{"compound": "low-cristobalite SiO2(101) carrying 4.9 single (Q³) SiOH groups per 100 Å²", "system": "reaction O-AlMe2* + tBuOH → O-AlMe(OtBu)* + CH4 (co-reactant's ligand exchange; following O-H* + AlMe3 → O-AlMe2* + CH4; the grafted Al is bonded to one O and one OH of the surface), 1.63 nm² cell", "method": "transition-state theory on RPBE//r2SCAN+rVV10", "remark": "r2SCAN+rVV10 missed its lab check on barriers", "log10 of the rate constant of crossing the barrier in s⁻¹ (from the adsorbed state, 100 °C)": 3.4, "log10 of the rate constant of crossing the barrier in s⁻¹ (from the adsorbed state, 200 °C)": 5.3, "log10 of the rate constant of crossing the barrier in s⁻¹ (from the adsorbed state, 300 °C)": 6.6, "log10 of the rate constant of crossing the barrier in s⁻¹ (from the adsorbed state, 400 °C)": 7.5}